Formula  Case  Theory  Remark  Enthalpy change from the free reactants at 298 K [kJ/mol]
intermediate species in the vapor-phase ligand exchange of TaI$_{5}$ with BCl$_{3}$ producing TaClI$_{4}$ and BCl$_{2}$I  in the singlet state, with the new bonds and those yet to be cleaved  ωB97M-V//ωB97X-D3(BJ)  not checked against measurements  4.9
initial complex formed between Sn(OH)Cl and H$_{2}$O in the gas phase before protolytic cleavage to Sn(OH)$_{2}$ and HCl  multiplicity: singlet  r2SCAN-D4//ωB97X-D3(BJ)  not checked against measurements  -56.7
initial complex formed between ZrCl$_{3}$F and HF in the gas phase before protolytic cleavage to ZrCl$_{2}$F$_{2}$ and HCl  multiplicity: singlet  ωB97M-V//ωB97X-D3(BJ)  not checked against measurements  -31.8
the product complex of the gas-phase silylation TaCp(CO)4 + SiH4 → Ta(SiH3)(CO)4 + CpH  singlet  PBE0-D3(BJ)//ωB97X-D3(BJ)  not checked against measurements  95.5
reactant complex of the gas-phase protolysis MoH2(EtCp)2 + HCl → MoH2(EtCp)Cl + EtCpH  singlet; EtCpH: 1-ethylcyclopentadiene  ωB97M-V//ωB97X-D3(BJ)  not checked against measurements  -35.1
post-reactive complex in the gas-phase reaction of AlHCl$_{2}$ with H$_{2}$ to give AlH$_{2}$Cl and HCl  multiplicity: singlet  PW6B95-D3(BJ)//ωB97X-D3(BJ)  not checked against measurements  117.3
intermediate in the gas-phase exchange of ligands between IrCl3 and SiH2Cl2 to give IrHCl2 and SiHCl3  triplet, whose only reacting bonds are the old Ir-Cl and the new Ir-H  ωB97M-V//ωB97X-D3(BJ)  not checked against measurements; strong spin-orbit coupling is left out  -94.3
initial complex formed between Ti(CH$_{3}$O)I$_{3}$ and CH$_{3}$OH in the gas phase before protolytic cleavage to Ti(CH$_{3}$O)$_{2}$I$_{2}$ and HI  multiplicity: singlet  PBE0-D3(BJ)//ωB97X-D3(BJ)  not checked against measurements  -55.4